Li2UO4 (lithium uranate) (space group Cmmm, #65) (temperature: 300) was studied in Boltzmann equation in PET-OMat, on a structure that the potential relaxed and DFT didn't, where its share of the lattice thermal conductivity that is tunnelling between modes at 300 K by the Boltzmann equation in a learned potential equals 2 %, its share of the heat-carrying phonons' scattering that is by four-phonon collisions at 300 K by the Boltzmann equation in a learned potential equals 7 % and its free path beyond which half of the heat is carried at 300 K by the Boltzmann equation in a learned potential equals 40.7 nm.